Simulation summary

Within HSE06, a random alloy of Sc2Te2.25S0.75 (space group Fddd) is found to have a calculated electronic band gap Eg with SOC included of 0.53 eV, a calculated minimum direct energy gap of 0.79 eV, a calculated bowing parameter b of the energy gap of 0.80 eV and a bowing parameter with spin-orbit coupling of 0.86 eV.
SrSb2F10 (space group Cc) was studied in r²SCAN+rVV10, where its V/N equals 14.6 Å³/atom.
A K vacancy in KLaS2 (space group No. 166) (in the growth that favours it most) was studied in r²SCAN+rVV10 with HSE06 band edges (remark: further charges may be stable), where its formation energy with the Fermi level at midgap equals 0.85 eV.
Within r2SCAN, the (001) face of Al2(B3O7)(OH) (space group No. 62) (O termination above 2 Al) is found to have an energy of occupied surface states above the valence band maximum of 1.27 eV, an unoccupied surface-state position below the conduction band edge of 0.18 eV and a mean in-plane tensile surface stress of 0.8 N/m.
Sr2MgReO6 (space group I4/m) was studied in r2SCAN, where its μ_Re equals 0.47 μB.
Within DD-RSH-CAM, a Te vacancy in In2Te2Se (space group No. 9) (site 4a at 0.15 0.28 0.9) (remark: further charges may be stable) is found to have a transition level ε(0/2+) measured from the VBM of 0.63 eV, a transition level ε(0/2+) measured down from the CBM of 1.31 eV, a transition level ε(2-/0) measured from the VBM of 1.41 eV and a transition level ε(2-/0) measured down from the CBM of 0.53 eV.
A random alloy of YScO3 (space group Ia-3) was studied in r2SCAN, where its average Y–O nearest-neighbor distance equals 2.26 Å and its average Sc–O nearest-neighbor distance equals 2.15 Å.
Sr8Al7 (111) (space group No. 198) (3 Sr termination above 3 Al and 3 Sr and, on the other side, 3 Al termination above 3 Al and 3 Al) was studied in r2SCAN, where its γ_avg equals 0.65 J m⁻² and its mean surface stress (fxx + fyy)/2 (tension positive) equals 0.0 N/m.
S on the Zn site in ZnS (space group No. 156) (site 1b at 1/3 2/3 0.13) was studied in HSE06, where its transition level ε(2-/-) measured from the VBM equals 2.06 eV and its transition level ε(2-/-) measured down from the CBM equals 1.32 eV.
Ba2ZnF6 (311) (space group No. 64) (a half-occupied layer of F termination above 2 F and 2 F, from the bulk band edges) was studied in r2SCAN, where its E_vac − E_CBM equals 1.59 eV.
Within r2SCAN, fluorite-type GdH2 (110) (GdH2 termination above GdH2) is found to have a surface energy σ of 1.10 J m⁻².
Within r2SCAN, Sr3PdIrO6 (111) (space group No. 15) (Sr termination above Sr and 2 O) is found to have a surface energy σ of 0.95 J m⁻².